compound & space group & functional & largest atom-resolved magnetic moment [μ_B] & saturation magnetization [T] & abs(P(E$_F$)) [%] & energy gain of the FM state over the most stable alternative spin configuration [meV per magnetic atom] \\
\hline
Co2 Mn1 Sn3 & #65 & r²SCAN & 3.32 & 0.00 & 0.00 & -10 \\